First-principles data

Crystal  Case  Theory  Remark  ΔIIR gained per cell (equal-height single line) [km/mol]
adsorbate-free Si(001)-(2x1)  gain peak (mostly the Sn-H stretch of SnH3 bonded to Si) in the infrared difference spectrum (after less before, reacting groups only, field normal to the surface, 20 cm-1 line width) of the step SnH4(g) → SnH3* + H* (at the two atoms of one dimer (bare Si and bare Si)), simulation cell of 2.4 nm²  r²SCAN+rVV10  not checked against measurements; this method's intensities are noisy on Si and Ge, and weak ones by twofold or more; the product may have lower forms  62
β-Si3N4(0001) with 6.0 NH2 and 6.0 NH per nm²  gain peak (mostly the antisymmetric N-H stretch of NH2 bonded to Hf and Si) in the infrared difference spectrum (after less before, reacting groups only, field normal to the surface, 20 cm-1 line width) of the step N-H* + Hf(NMe2)4 → N-Hf(NMe2)3* + HNMe2, 1.5 nm² cell  r²SCAN+rVV10  not checked against measurements; the product may have lower forms  11
(101) surface of α-cristobalite SiO2 with 4.9 Q³ silanols/nm²  gain peak (mostly the rock of CH3 bonded to N; the lower in wavenumber of 2 such) in the infrared difference spectrum (after less before, reacting groups only, field normal to the surface, 20 cm-1 line width) of the step O-H* + SiMe2(NMe2)2 → O-SiMe(NMe2)2* + CH4, simulation cell of 1.6 nm²  r²SCAN+rVV10  not checked against measurements; the product may have lower forms  12
AlN(10-10) passivated with one NH2 group on every outermost Al and one H atom on every outermost N  gain peak (mostly the symmetric N-H stretch of NH2 bonded to Al) in the infrared difference spectrum (after less before, reacting groups only, field normal to the surface, 20 cm-1 line width) of the step N-H* + Hf(NEtMe)4 → N-Hf(NEtMe)3* + HNEtMe, simulation cell of 0.9 nm²  r²SCAN+rVV10  not checked against measurements; noisy force constants; the product may have lower forms  5.8
hydroxylated monoclinic HfO2(-111) slab carrying 2.3 bridging and 2.3 terminal OH groups per square nanometer  gain peak (mostly the O-H stretch of weakly hydrogen-bonded OH bonded to two Hf) in the infrared difference spectrum (after less before, reacting groups only, field normal to the surface, 20 cm-1 line width) of the step O-H* + HfI4 → O-HfI3* + HI, simulation cell of 1.3 nm²  r²SCAN+rVV10  not checked against measurements; the product may have lower forms  2.1
Ge(100)-2×1 saturated with one OH and one H per dimer (OH groups aligned on one side of the row)  gain peak (mostly the antisymmetric C-H stretch of CH3 bonded to C; the higher in wavenumber of 2 such) in the infrared difference spectrum (after less before, reacting groups only, field normal to the surface, 20 cm-1 line width) of the step O-H* + Hf(NEtMe)4 → O-Hf(NEtMe)3* + HNEtMe, simulation cell of 1.3 nm²  r²SCAN+rVV10  not checked against measurements; this method's intensities are noisy on Si and Ge, and weak ones by twofold or more; the product may have lower forms  30
hydroxylated α-Al2O3(0001) (15.3 bridging OH/nm²)  gain peak (mostly the antisymmetric deformation of CH3 bonded to C) in the infrared difference spectrum (after less before, reacting groups only, field normal to the surface, 20 cm-1 line width) of the step O-H* + Hf(MeCp)2Me(OMe) → O-Hf(MeCp)2(OMe)* + CH4, simulation cell of 1.4 nm²  r²SCAN+rVV10  not checked against measurements; the product may have lower forms  11